First-principles data

Within r2SCAN, Al4 In2 N3 P3 [#156] is found to have a lattice constant a of 3.631 Å and a lattice constant c of 17.79 Å.
Within PBEsol+D3, a Bi atom occupying a Cd lattice site (site 2 of 3) in ordered CdS<sub>0.2</sub>Se<sub>0.8</sub> [#119] (1 in 15) is found to have a theoretical widest gap near the Fermi level of 0.887 eV and a theoretical gap between filled and empty levels of 0.000 eV.